According to r²SCAN+rVV10, the tetragonal PbLa5Te4(110) surface (space group #87) has a work function φ of 2.63 eV.
According to RPBE against the same mixture relaxed again, stannite-type Cu2HgGeTe4 (compare: mixture) has an energy above the competing-phase mixture (RPBE) of 6 meV atom⁻¹.
At the DFT (r2SCAN) level, dilute-limit V incorporation in rhombohedral Hf4C3N (space group #166) shows a solution energy of V relative to its pure element of -0.19 eV, a solution energy of V referenced to its chemical potential at saturation of 1.02 eV and a volume change per V solute atom of -4.1 Å3.
According to r²SCAN+rVV10, monoclinic Ca2Y3Te6 (space group #12) has a net magnetic moment μ of 0.00 μ_B/atom.
At the DFT (r2SCAN) level, YRh3As2 (space group C2/m) shows a heat of formation of -0.94 eV/atom.
According to DFT (r2SCAN), orthorhombic PrBeN (space group #63) has a bulk modulus B of 109 GPa.
According to r²SCAN+rVV10, CuAlTe2 (space group I-42d) has a net magnetic moment μ of 0.00 μ_B/atom.
According to hybrid DFT (HSE06), CuAl3As2Te2 (space group P-4m2) has a theoretical E_gap of 1.59 eV.
At the r²SCAN+rVV10 level, trigonal La10MgTi7O30 (space group #143) shows a shear modulus G of 83 GPa and a Young modulus of 213 GPa.
According to r²SCAN+rVV10, monoclinic SrCa3Sn4O12 (space group #6) has a net magnetic moment μ of 0.00 μ_B/atom.
At the RPBE level, the (112) surface of BaAgInSn2 (space group I4mm) shows a DFT-RPBE adsorption energy E_ads of C of 4.13 eV.
At the the study of adsorption in HSE06 (starting from r²SCAN's structures) level, the triclinic LiAg5Cd4(001) surface (space group #2) shows an E_ads of CO (HSE06) of -0.15 eV.